orthorhombic In₂Ga₃As₂Bi₃ [Imm2], (001) plane strained biaxially by +1.5%, remaining dimensions unchanged; DFT (PBEsol); theoretical band gap 0.0 eV
Ag3NO3Se [R3c], +1.5% uniaxial strain along [1-100]; DFT (PBEsol); effective mass of electrons 0.53 mₑ
rhombohedral ordered Mg₀.₅Hg₀.₅S₀.₇₅Se₀.₂₅ [R3m]; HSE06 hybrid DFT; heat of formation -0.9 eV per atom
trigonal Cr₃TiHf₂C₂ [P3m1]; PET-OMat-S (machine-learned potential) (remark: without LO-TO splitting); highest-frequency Γ mode without LO–TO splitting 629 cm⁻¹
monoclinic NbTi₂KO₆ [C2/m]; r2SCAN50; theoretical band gap 4.1 eV
rhombohedral PbInTlCaI₆ [R3]; TASK; theoretical band gap 3.8 eV
TiAl3-type Pd₃V; AM05; D(E) averaged from about 0.2 eV below to about 0.2 eV above EF 0.852 states/eV per atom; ⟨vF⟩ 2.854 10⁵ m/s; spin polarisation near the Fermi level 10.42 %; maximum spin magnetic moment on a single atom 0.164 μB
In2Se [C2/m]; BEEF-vdW (remark: doubtful: it includes the strain energy of another functional's geometry); heat of formation -0.3 eV per atom